According to HSE06, the Zn interstitial (Zn_i) in 3C-gallium phosphide (remark: a lower state may be missing; a further charge may be stable; this method missed its lab check) has a highest stable charge of 2 e.

According to DD-r²SCAN + one-dimensional multiphonon theory with HSE06 coupling, a Pd-on-Zn substitution (PdZn) in wurtzite zinc oxide [#186] (net spin 2 μB at charge 0 and 1 μB at charge -1) (remark: such values missed their lab check badly, and real capture can be far faster) has a direct multiphonon capture cross-section at 300 K (electron capture at charge 0) of 2.7e-16 cm².

According to r²SCAN ΔSCF on r²SCAN+rVV10 geometries, a C atom (bonded to H, O and C) of intact adsorbed butanal on dried amorphous SiO2 surface with strained, exposed Si and a free OH density of 1.4 nm⁻² (coverage 0.69 per nm²) (remark: not checked against measurements; one small patch, and a learned potential made the glass; the surface is metastable, as it has a lower form; at best metastable, as a reacted form is lower) has an initial-state part of the C 1s shift (relative to C bonded to H, O and C in gaseous butanal) of 2.88 eV.

At the r²SCAN+rVV10 level, polar orthorhombic (Pca21) Hf0.5Zr0.5O2 with Mg on 3.12% of the cation sites and compensating vacancies on 1.56% of the O sites ((001) film at -2% biaxial strain, one quasi-random Zr16Hf15MgO63 cell, uniform polarization reversal with oxygen crossing the cation planes, through Pbcm) shows a mean travel of the anions relative to the cations of 0.690 Å and an effective charge of an anion over its travel of -1.95 e.

At the r2SCAN level, the H-C pair (H_i–C_As) in zinc-blende aluminum arsenide (in its lowest form at each charge) (remark: not checked against measurements) shows a lowest principal value of the elastic dipole (positive if it expands the crystal) (charge -2, Fermi level at the valence band top) of -12.2 eV, a middle principal value of the elastic dipole (positive if it expands the crystal) (charge -2, Fermi level at the valence band top) of -11.8 eV and a highest principal value of the elastic dipole (positive if it expands the crystal) (charge -2, Fermi level at the valence band top) of -10.8 eV.

According to r2SCAN, an O atom (bonded to 3 In at 2.06 to 2.10 Å) in amorphous In2O3 (a-In2O3) (defect-free, quenched sample 3) (remark: such values missed their lab check; a learned potential made the glass) has a quadrupole coupling C_Q of ¹⁷O of 4.04 MHz and a field-gradient asymmetry η of 0.20.

At the PBEsol + non-self-consistent spin-orbit coupling on rescaled r²SCAN geometries level, an unsupported 0.46-nm-thick nanosheet with (111) faces, made of W (tungsten) [#229] (5 atomic layers, 300 K, current along [1-21]) (remark: not checked against measurements; very sensitive to the Fermi level) shows a ballistic conductance per width of 1.32 G₀/nm, a ballistic conductance per cross-sectional area of 0.225 ×10¹⁵ S/m², a ratio to the bulk's ballistic conductance per area of 0.263 and a ratio to the bulk's conductivity (at the same constant relaxation time) of 0.0704.

According to rev-vdW-DF2, the reaction Ir(C2H4)2Cp(g) + Al(CH3)3(g) → IrAl(s) + CpH(g) + 2 C2H4(g) + 2/3 C2H2(g) + 5/3 CH4(g) (remark: this method missed its lab check, putting depositions too far uphill) has an electronic reaction energy of -0.94 eV, a reaction free energy with each gas at 1 bar (200 °C) of -3.10 eV, a reaction free energy with each gas at 1 bar (300 °C) of -3.52 eV and a reaction free energy with each gas at 1 bar (400 °C) of -3.93 eV.

According to optB88-vdW//rev-vdW-DF2, Ir(CH2CHCH2)3(g) + 18 H2O(g) → Ir(s) + 9 CO2(g) + (51/2) H2(g) (remark: this method missed its lab check, putting depositions too far uphill) has an electronic reaction energy of 6.16 eV, a reaction free energy with each gas at 1 bar (200 °C) of -6.21 eV, a reaction free energy with each gas at 1 bar (300 °C) of -7.85 eV and a reaction free energy with each gas at 1 bar (400 °C) of -9.57 eV.

At the transition-state theory on optB88-vdW//r²SCAN+rVV10 level, the reaction [C4H10O3Si]H* + Hf(NMe2)4 → [C4H10O3Si]Hf(NMe2)3* + HNMe2 (Hf(NMe2)4 = tetrakis(dimethylamido)hafnium) at a full inhibitor layer of butyltrihydroxysilane (bound by Si(nBu)(OH)3 + NH2* → SiC4H11O3* + NH3; 3.4 per nm²), less one molecule per cell, on amorphous Si3N4 with 4.3 NH2 and 4.3 NH per nm² (1.16 nm² cell, gas at 10 Pa) (remark: not checked against measurements; an unconfirmed saddle; its edge-sharing tetrahedra may be unusually reactive; one patch of a glass that a learned potential made; the reference layer relaxed to a lower form; the separated products may be too high; the slab has a lower form; with estimated vibrations) shows a log10 of the net rate per site in s⁻¹, ignoring competing reactions (150 °C) of 4.1, a log10 of the net rate per site in s⁻¹, ignoring competing reactions (250 °C) of 4.1 and a log10 of the net rate per site in s⁻¹, ignoring competing reactions (350 °C) of 4.0.

At the r²SCAN+rVV10//rev-vdW-DF2 level, the surface reaction Rh(CH3)(CO)2(ads) + H(ads) → Rh(CO)2(ads) + CH4(ads) on Rh(211) (remark: this method puts whole depositions too far uphill; the slab's lower magnetic state isn't used) shows a reaction energy (each species adsorbed separately) of 0.07 eV.

According to r²SCAN+rVV10, the reaction PhCOOH → C7H5O2* + H* (by O-H scission; PhCOOH = benzoic acid) on clean (111) surface of copper (0.88 nm² cell) has a Bader charge of the reacting Cu atom at the transition state of 0.06 e, a Bader charge of the reacting O atom at the transition state of -1.15 e and a Bader charge of the reacting H atom at the transition state of 0.10 e.

At the HSE06 level, an O vacancy holding one H (charge 0; as H on metal; the missing O was bonded to 1 In, 1 Ga and 1 Zn; nearest metals Zn at 2.1 Å, Ga at 2.2 Å, In at 2.3 Å, Zn at 2.8 Å and In at 3.0 Å) in low-density amorphous InGaZnO4 (5.24 g/cm³) (remark: not checked against measurements; a learned potential made the glass) shows an energy relative to the mean of the two neighbouring charge states (positive if this form is never stable) of 0.55 eV.

At the rev-vdW-DF2 level, the loss of the CH2C(CH)CH2 ligand from Ru(CH2C(CH)CH2)* to give Ru* + CH2C(CH)CH2* on the Al termination of RuAl(100) shows a Ru-C distance in the transition state (breaking bond) of 2.73 Å, a magnitude of the transition state's imaginary frequency (rigid slab) of 99 cm-1, a net Bader charge on the adsorbate in the transition state of -3.55 e and a zero-point correction to the forward barrier of 0.00 eV.

At the r2SCAN level, an unsupported 0.64-nm-thick nanosheet with (0001) faces, made of Ru (ruthenium) [#194] (3 atomic layers, with 7.9 O atoms/nm² adsorbed in an ordered layer on the top face, 300 K, current along [11-20], by projection on atomic spheres) shows a share of the ballistic conductance (on the adsorbed O) of 1.9 %, a share of the ballistic conductance (layer 1 from the top) of 32.9 %, a share of the ballistic conductance (layer 2 from the top) of 28.8 % and a share of the ballistic conductance (layer 3 from the top) of 36.4 %.

According to r2SCAN, an In atom (bonded to 6 O; 2.68 Å from the defect) at interstitial H (charge -1; as a hydroxyl; nearest metals Zn at 2.2 Å, Zn at 2.4 Å, In at 2.6 Å, In at 2.6 Å and In at 2.7 Å) in amorphous In-Zn oxide (In:Zn = 1:1) (remark: such values missed their lab check, which had only other elements; a learned potential made the glass; metals trap two of the electrons, and in HSE06 such forms are almost never as stable as charge +1; includes a lasting rearrangement of the glass) has a quadrupole coupling C_Q of ¹¹⁵In of 218 MHz and a field-gradient asymmetry η of 0.53.

At the PBE0-D3(BJ)/SMD//B3LYP-D4 level, the HF2⁻-induced splitting of the Si–N bond of the water-solvated silicon nitride cluster Si(NH2)3-NHSiH3 (3 further explicit waters, etchant at 1 mol/L, an alternative to the lowest path found, associative path) (remark: this method missed its lab check; ωB97M-V's Si-N barriers are far below those from measured etch rates) shows a Gibbs energy barrier at 25 °C (largest rise from the reactants or any minimum reached first) of 67.6 kJ/mol.

At the optB88-vdW//rev-vdW-DF2 level, SiBr2 on Mo(111) (remark: the same calculation in rev-vdW-DF2 missed its lab check) shows an adsorption energy (negative if bound) of -3.70 eV and a formation energy (against HBr(g), SiH4(g) and H2(g)) of -3.97 eV.

At the B2GP-PLYP-D3(BJ)//ωB97X-D3(BJ) level, the electron-induced heterolysis Mo(CO)3(PF3) → Mo(CO)3⁺ + PF3⁻ in the gas phase (remark: not checked against measurements) shows a thermochemical threshold energy at 0 K of 10.15 eV.

At the r²SCAN-D4//ωB97X-D3(BJ) level, gaseous Fe(NO)2 (name: dinitrosyliron) (remark: not checked against measurements) shows an adiabatic ionization energy of 7.47 eV and a vertical electron affinity of 1.66 eV.

According to HSE06, a H-on-Ge substitution (HGe) in zinc-blende Ge0.5Si0.5 has a distance from the H atom to its nearest neighbour, Si (charge -2) of 1.50 Å and a displacement of the H atom from the lattice site (charge -2) of 1.14 Å.

According to r2SCAN, an O atom (bonded to 1 In and 2 Ga; 3.34 Å from the defect) at interstitial H (charge -1; as H on metal; nearest metals Ga at 1.5 Å, Ga at 2.5 Å, In at 2.6 Å, In at 3.0 Å and In at 3.1 Å) in amorphous In-Ga-Zn oxide (In:Ga:Zn = 2:2:1) (remark: such values missed their lab check; a learned potential made the glass; usually not the lowest form at this charge; includes a lasting rearrangement of the glass) has a quadrupole coupling C_Q of ¹⁷O of 2.63 MHz and a field-gradient asymmetry η of 0.82.

At the ωB97M-V//ωB97X-D3(BJ) level, the gas-phase dissociative ionization e⁻ + BCl2(OiPr) → BCl(OiPr)⁺ + Cl + 2 e⁻ (remark: not checked against measurements) shows a thermochemical threshold energy at 0 K of 11.37 eV.

At the PBE0-D3(BJ)//ωB97X-D3(BJ) level, the gas-phase ion-pair formation e⁻ + GeMe3(iPr) → GeMe3⁻ + iPr⁺ + e⁻ (remark: not checked against measurements) shows a thermochemical threshold energy at 0 K of 9.27 eV.